At the r2SCAN on r2SCAN+rVV10 geometries level, a C atom (in C12H10Co2O6; bonded to O and Co; one of 5 alike) of reacted dicobalt hexacarbonyl tert-butylacetylene (rearranged) on hydroxylated monoclinic ZrO2(-111), with 4.5 bridging OH per nm² (coverage 0.75 per nm²) (remark: other products may be lower) shows a Bader charge of C (ground state) of 0.92 e and a range of the initial-state C 1s shifts over the like atoms (highest less lowest) of 0.34 eV. According to r2SCAN on r2SCAN+rVV10 geometries, a C atom (in C4H10AlO; bonded to H, O and 2 C) of the adsorbed product of the step AlMe2(OiPr) → AlMe(OiPr)* + Me* on bare TiN(100) (coverage 0.86 per nm²) (remark: the program warned about the relaxation's electronic state; the product may have lower forms) has a Bader charge of C (ground state) of 0.60 e.